First-principles data

Formula; System; Method; Remark; Result
amorphous InGaZnO4; "O atom (bonded to 2 In, 1 Ga and 1 Zn; 3.65 Å from the defect) at an O vacancy (charge +2; the missing O was bonded to 3 In and 1 Ga; nearest metals Ga at 2.1 Å, In at 2.3 Å, In at 2.4 Å, In at 2.5 Å and Zn at 3.1 Å)"; HSE06 on r²SCAN geometries; "such values missed their lab check; a learned potential made the glass; includes a lasting rearrangement of the glass"; ¹⁷O C_Q -3.50 MHz
In-Ga-Zn oxide (amorphous, 4:1:1 metal atomic ratio); O atom (bonded to 2 In, 1 Ga and 1 Zn at 2.00 to 2.24 Å), pristine, quenched model 2; HSE06 on r²SCAN geometries; "such values missed their lab check; a learned potential made the glass"; ¹⁷O C_Q -2.01 MHz
amorphous Ga-Zn oxide (Ga:Zn = 5:1); "O atom (bonded to 3 Ga; 2.98 Å from the defect) at an O vacancy holding two H (charge +2; as one H on metal and a hydroxyl; the missing O was bonded to 2 Ga and 2 Zn; nearest metals Ga at 1.8 Å, Zn at 2.2 Å, Ga at 2.3 Å, Zn at 2.5 Å and Ga at 3.2 Å)"; HSE06 on r²SCAN geometries; "such values missed their lab check; a learned potential made the glass; the sign means little, as η is near 1"; ¹⁷O C_Q 5.52 MHz
In-Ga-Zn oxide (amorphous, 4:2:3 metal atomic ratio); O atom (bonded to 2 In and 1 Ga at 1.79 to 2.16 Å), pristine, quenched model 1; HSE06 on r²SCAN geometries; "such values missed their lab check; a learned potential made the glass; the sign means little, as η is near 1"; ¹⁷O C_Q -3.41 MHz
non-crystalline In2O3; "O atom (bonded to 3 In; 2.89 Å from the defect) at an O vacancy holding one H (charge +1; as H on metal; the missing O was bonded to 3 In; nearest metals In at 2.2 Å, In at 2.2 Å, In at 2.3 Å, In at 3.8 Å and In at 3.8 Å)"; r2SCAN; "such values missed their lab check; a learned potential made the glass"; "¹⁷O C_Q 5.62 MHz; electric field gradient asymmetry parameter 0.29"
amorphous In-Zn oxide (In:Zn = 1:1); "O atom (bonded to 1 In and 3 Zn; 2.77 Å from the defect) at an O vacancy (charge +2; the missing O was bonded to 1 In and 3 Zn; nearest metals Zn at 2.0 Å, Zn at 2.2 Å, Zn at 2.5 Å, In at 2.6 Å and Zn at 3.4 Å)"; LAK on r²SCAN geometries; "such values missed their lab check; a learned potential made the glass"; ¹⁷O C_Q -2.32 MHz
a-In-Ga-O (cation ratio In:Ga = 1:5); "O atom (bonded to 1 In and 2 Ga; 3.21 Å from the defect) at an O vacancy holding one H (charge -1; as H on metal; the missing O was bonded to 1 In and 2 Ga; nearest metals Ga at 1.9 Å, In at 2.0 Å, Ga at 2.4 Å, Ga at 3.4 Å and Ga at 3.6 Å)"; HSE06 on r²SCAN geometries; "such values missed their lab check; a learned potential made the glass; metals trap two of the electrons, and in HSE06 such forms are almost never as stable as charge +1"; ¹⁷O C_Q 5.77 MHz
In-Ga-Zn oxide (amorphous, 1:2:1 metal atomic ratio); "O atom (bonded to 1 In, 1 Ga and 2 Zn; 3.37 Å from the defect) at interstitial H (charge -1; as H on metal; nearest metals Ga at 1.7 Å, In at 2.1 Å, In at 2.4 Å, Zn at 2.8 Å and In at 3.0 Å)"; LAK on r²SCAN geometries; "such values missed their lab check; a learned potential made the glass; usually not the lowest form at this charge; includes a lasting rearrangement of the glass"; ¹⁷O C_Q -3.91 MHz
amorphous In-Ga-Zn oxide (In:Ga:Zn = 3:1:2); O atom (bonded to 4 In at 2.02 to 2.39 Å), defect-free, quenched sample 3; r²SCAN with semicore states; "such values missed their lab check; a learned potential made the glass"; ¹⁷O C_Q 1.94 MHz